[RPBE] [001] symmetric tilt GB Σ13(320) of bcc-Nb (remark: the same calculation in r2SCAN missed its lab check): GB energy = 0.904 J m-2
[r2SCAN] the Σ57 (227)[1-10] symmetric tilt grain boundary in fcc Rh (remark: this method missed its lab check; may include another fault beside the boundary): GB energy = 1.181 J m-2, area-normalised excess volume = 0.20 Å
[r2SCAN] the (413) twin boundary in C11b MoSi2 (remark: not checked against measurements): GB energy = 2.188 J m-2, area-normalised excess volume = 0.20 Å
[r2SCAN] Σ11 (113)[1-10] symmetric tilt grain boundary in fluorite NiSi2 (remark: not checked against measurements): GB energy = 0.734 J m-2, area-normalised excess volume = 0.31 Å
[r2SCAN] the (10-11)[1-210] symmetric tilt grain boundary in hcp Hf (remark: this method missed its lab check): GB energy = 0.175 J m-2, area-normalised excess volume = 0.09 Å
[r2SCAN] asymmetric 46.8° grain boundary (1 -12 8)/(14 -3 2) (Σ19) in fcc Ir (remark: not checked against measurements): GB energy = 1.69 J m-2
[RPBE] β-Sn (201)[010] symmetric tilt grain boundary (remark: the same calculation in r2SCAN missed its lab check; a lower structure may exist; may depend on the cell's size; the boundary is a wide layer; sensitive to the k-points): GB energy = 0.145 J m-2
[PBEsol] Σ17 (334)[1-10] symmetric tilt boundary of a diamond-cubic silicon bicrystal (remark: not checked against measurements; may depend on the cell's size): GB energy = 0.552 J m-2
[PBEsol] the Σ27 (115)[1-10] symmetric tilt grain boundary in rock-salt MgO (remark: not checked against measurements): GB energy = 2.131 J m-2
[r2SCAN] Σ13 (510)[001] symmetric tilt grain boundary in C11b WSi2 (remark: not checked against measurements): GB energy = 1.796 J m-2, area-normalised excess volume = 0.19 Å
[RPBE] Σ9 (114)[1-10] symmetric tilt grain boundary in CsCl-type IrAl (remark: not checked against measurements): GB energy = 1.142 J m-2
[RPBE] the asymmetric 48.2° grain boundary (5 -7 1)/(-1 -1 1) (Σ15) in fluorite PtAl2 (remark: not checked against measurements): GB energy = 0.73 J m-2